Calculated properties

Calculations on Si-site C impurity at the 90-degree Shockley partial dislocation in silicon (Fd$\bar{3}$m, cubic) (Burgers vector 1/6⟨112⟩, line along ⟨110⟩, glide plane (111), core structure: glide set, with the double-period reconstruction, one defect per 15.4 Å of line) with dielectric-dependent r2SCAN hybrid on r2SCAN geometries (remark: the same calculation in r2SCAN missed its lab check) yield a binding energy to the dislocation (positive if they attract, charge 0) of 0.92 eV. With LAK ΔSCF on r2SCAN geometries, we obtain for an Al atom (bonded to 8 Ti at 2.65 to 2.92 Å; in the electrode's outer plane) in a stack of a-HfO$_{2}$ between two Ti$_{3}$AlC(001) contacts (remark: atoms' shifts narrowly missed their lab check; one small model of the interface; the stack's own moments are left out; the frozen core made Al's shifts 12% off in test molecules) a core-level Al 2p binding-energy shift (relative to the mean line inside the electrode) of -0.45 eV. With HSE06 on r2SCAN geometries, we obtain for an O atom (bonded to 1 In, 1 Ga and 1 Zn; 2.69 Å from the defect) at interstitial H (charge +1; as a hydroxyl; nearest metals In at 2.5 Å, In at 2.6 Å, In at 2.7 Å, Zn at 2.9 Å and Ga at 3.2 Å) in amorphous InGaZnO4 of low density (4.75 g/cm³) (remark: such values missed their lab check; a learned potential made the glass) a quadrupole coupling C_Q of ¹⁷O of 5.67 MHz. With r2SCAN + Landauer transport, we obtain for Cl substituting for Al at the Σ5 (310)[001] symmetric tilt grain boundary in CsCl-type NiAl (1.29 solute atoms per nm²) (remark: this method missed its lab check on pure metals' clean boundaries; may not be converged) a specific resistance added to the clean boundary's of 0.188 fΩ m², a specific resistance of 0.763 fΩ m², a mean electron reflection probability of 43.3 % and a Landauer conductance per area of 0.5676 ×10¹⁵ S/m². Calculations on the attack of aqueous F⁻, accompanied by NH$_{4}$⁺, on SiO$_{2}$ (modeled by the Si(OH)$_{3}$-OSi(OH)$_{3}$ cluster) with rupture of the Si–O bond (3 more waters included explicitly, 1 mol dm⁻³ etchant with its components already associated, proceeds associatively) with PBE0-D3(BJ)/SMD//B3LYP-D4 (remark: this method missed its lab check; the change with temperature is unreliable) yield a log10 of the Eyring rate per bond in s⁻¹ (80 °C, 1 mol/L of preassociated etchant) of 4.0. With DD-r2SCAN, we obtain for Cu at the Ga position (CuGa) in beta-gallium oxide (on Ga bonded to 6 O at 2.00 Å on average, magnetization 3 μB per cell at charge +1 and 2 μB per cell at charge 0) (remark: such values missed their lab check) an emission width at 0 K (electron capture at charge +1) of 0.59 eV. Calculations on gaseous SiH(OMe) (name: hydrido(methoxo)silicon) with ωB97X-D3(BJ) yield a zero-point energy of 1.351 eV, a lowest harmonic wavenumber of 136 cm-1 and a highest harmonic wavenumber of 3139 cm-1. With hybrid DFT (HSE06), we obtain for C at the Y position (CY) in cubic yttrium oxide (Ia$\bar{3}$, cubic) (substitutional on Wyckoff letter d (multiplicity 24), surrounded by 6 oxygen atoms averaging 2.28 Å away) (remark: the host's gap may be too narrow; this method missed its lab check) a transition level above valence band (+1/-1) of 3.72 eV and a transition level below conduction band (+1/-1) of 1.93 eV.